At the DFT-LDA level, Se_S in RhBiS2 [R-3m] (1 of 14 replaced) (remark: doubtful: it includes the strain energy of another functional's geometry) shows a substitution energy of 0.6 eV.
According to r2SCAN meta-GGA, Cu substituting for Pt (12-fold site) in Ti5Pt3 [P-4m2] (1 in 12) has a substitution energy of 2.2 eV.
At the PET-OMAD-S (machine-learned potential) level, Al_Sn in LaPt3Sn [P2] (1 of 6 replaced) shows a substitution energy of -0.5 eV.
According to r²SCAN+rVV10, Pb_Al (site 3 of 4) in In3Al4P6As [Cm] (1 of 12 replaced) has a substitution energy of 2.3 eV.